Simulation summary

AlFeLa2O6 in #148, temperature: 300, mass of: Al, mass: 55.9 by Boltzmann equation in r2SCAN+U, with Al's mass set to 55.9 => mean fractional linewidth ⟨Γ/ω⟩ at T = 300 K from the phonon BTE (r2SCAN+U, one element assigned a different mass) 3.08 %, relative coherence contribution to the lattice thermal conductivity at 300 K (BTE, r2SCAN+U, mass of one element modified) 13.47 %, ratio of four-phonon to total scattering for heat-transporting modes at T = 300 K in an r2SCAN+U BTE calculation with the mass of one atomic species altered 16.6 %, κ-weighted median phonon MFP at 300 K with mass substitution on one element (Boltzmann transport, r2SCAN with Hubbard U) 4.3 nm
Pu2C3-type C3La2 by r2SCAN => total magnetic moment per atom 0.0 μB/atom
CuMg5O6 in #12 by r2SCAN+U => total magnetic moment per atom 0.0 μB/atom
O2Sn3Sr9(01-12) surface in #164 by r2SCAN => γ_surf 0.6 J m⁻²